Simulation summary

Compound & System & Method & Remark & Result \\
\hline
amorphous SiN:H containing 20 at.% hydrogen (modeled as Si44N62H26) & one triplet O2 molecule, at one cell's bottleneck, in a ring of 7 Si and 7 N atoms, centred 1.92 Å from the nearest atom of the undisturbed glass, closest contact O to H 2.18 Å, at the transition state & r2SCAN+rVV10 & the glass is a bond-switching model; the search can miss sites where the gas takes an electron or reacts; for the intact gas, which may also react with the glass; the gas is partly an ion, which semilocal DFT favours & Bader charge of the molecule -0.32 e; share of the free molecule's spin that stays on it 0.84; bond length in the molecule 1.258 Å; largest displacement of an atom of the glass 0.75 Å; strain energy of the glass 0.98 eV \\
amorphous form of In2O3 & hydroxyl's O at interstitial H (charge -1; with two electrons trapped on metals) & r2SCAN & such values missed their lab check; a learned potential made the glass; most sites may ionize in a larger cell; some sites aren't minima in HSE06; most sites include a lasting rearrangement of the glass; most sites are probably less stable than at charge +1 & size of the quadrupole coupling C_Q of ¹⁷O (mean over 16 sites) 4.96 MHz; size of the quadrupole coupling C_Q of ¹⁷O (lowest of 16 sites) 3.36 MHz; size of the quadrupole coupling C_Q of ¹⁷O (highest of 16 sites) 6.39 MHz; scatter (1σ) of the size of the quadrupole coupling C_Q of ¹⁷O (over 16 sites) 0.92 MHz \\
HfO2 on InGa3Zn2O8 (both amorphous) & Ga atom (bonded to 4 O at 1.82 to 1.86 Å; 6.5 Å into the amorphous InGa3Zn2O8 from the interface) in a stack & HSE06 ΔSCF & atoms' shifts narrowly missed their lab check; one small model of the interface & core-level Ga 2p binding-energy shift (relative to the mean line inside the amorphous InGa3Zn2O8) 0.00 eV \\
amorphous In-Ga-Zn-O (In:Ga:Zn = 4:2:3) & Ga atom (bonded to 4 O; 2.32 Å from the defect) at interstitial H (charge -1; as H on metal; nearest metals In at 1.8 Å, Ga at 2.3 Å, Ga at 2.7 Å, Zn at 2.8 Å and Zn at 3.0 Å) & r2SCAN & such values missed their lab check; a learned potential made the glass; usually not the lowest form at this charge & quadrupole coupling C_Q of ⁷¹Ga 16.0 MHz; field-gradient asymmetry η 0.71 \\
amorphous Al2O3 with 7.2 F/nm² & ligand transfer F* + SiCl3(CH3) → Cl* + SiFCl2(CH3), which hands Cl to a top Al atom (originally bonded to 2 O and 2 F), 1.11 nm² cell & ωB97M-V//r2SCAN+rVV10 & not checked against measurements; one patch of a glass that a learned potential made; the surface is metastable, as it has a lower form & adsorption energy before reaction (negative if bound) -0.73 eV; reaction energy (from the separated reactants to the separated products) -0.30 eV; reaction energy (from the separated reactants to the adsorbed products, before desorption) -0.80 eV; desorption energy of the gaseous product 0.50 eV \\
amorphous In-Ga-Zn-O (In:Ga:Zn = 1:2:1) & H atom (neighbours Zn at 1.70 Å (which has 3 O), In at 1.95 Å (5 O); nearest O at 2.56 and 2.70 Å) at an O vacancy holding two H (charge +2; as one H on metal and a hydroxyl; the missing O was bonded to 1 In, 2 Ga and 1 Zn; nearest metals Zn at 1.8 Å, In at 2.0 Å, Ga at 2.4 Å, Ga at 2.8 Å and Ga at 3.2 Å) & LAK on r2SCAN geometries & such values missed their lab check, which had only other elements; a learned potential made the glass; includes a lasting rearrangement of the glass & quadrupole coupling C_Q of ²H 0.056 MHz; field-gradient asymmetry η 0.31 \\
Mo(110)-(2×1) with 0.5 ML of O in threefold hollow sites & C atom (bonded to H and 2 C) of intact adsorbed hexafluoroacetylacetone (enol), coverage 0.89 per nm² & r2SCAN+rVV10 & at best metastable, as a reacted form is lower & bond length C-H 1.08 Å; shortest bond length C-C 1.34 Å; longest bond length C-C 1.48 Å; height above the adsorbate-free surface's top heavy atom 2.0 Å \\
GeBr + F channel of gas-phase GeFBr dissociation & - & B2GP-PLYP-D3(BJ)//ωB97X-D3(BJ) & not checked against measurements & bond dissociation energy at 0 K 5.35 eV \\